Simulation summary

1. interstitial hydrogen in amorphous indium magnesium oxide (In:Mg = 5:1), mean over sites: r²SCAN (remark: a learned potential made the glass; not checked against measurements; the RPA puts such levels lower in energy; some of its traps are shallow in r2SCAN, and may ionise in a larger cell) transition level (+1/-1) below E_c -1.14 eV, E_C − ε(+1/-1) after any downhill hop in each charge state -1.16 eV
2. missing oxygen atom in the amorphous In2O3 network, 180-atom sample no. 6: HISS (remark: a learned potential made the glass; not checked against measurements) trap depth below E_C of the (+2/0) level, with the energetically preferred site taken for each charge -0.36 eV